DFT results

1. ferroelectric Pca2_1 Hf$_{0.5}$Zr$_{0.5}$O$_2$(001) film sandwiched between Mo(110) electrodes under short-circuit conditions, 8 cation planes, ordered alloy, bcc Mo in-plane strained to the film, abrupt interfaces and one domain, polarization from a cubic fluorite reference pointing toward the top interface, single H atom inserted between cation planes 5 and 6 from the bottom, one per 79 Å², neutral: PBEsol with a finer k-mesh on r2SCAN+rVV10 geometries (remark: not checked against measurements; includes a change in the film far from the defect) uncorrected E$_{form}$ of the added H (reference H$_2$, 0 K) 1.01 eV
2. wurtzite-type Al$_{0.67}$Sc$_{0.33}$N(0001) capacitor with Ti-terminated TiN(111) electrodes at zero bias, 8 cation planes thick, ordered alloy with zigzag chains of the rarer cation, rock-salt TiN strained to fit the film, abrupt single-domain model, polarized from bottom to top, with one added H atom in the bottom electrode, one per 55 Å², neutral cell: RPBE on r2SCAN+rVV10 geometries (remark: not checked against measurements; the electrode is strained by up to 5.6%) uncorrected E$_{form}$ of the added H (reference H$_2$, 0 K) 2.70 eV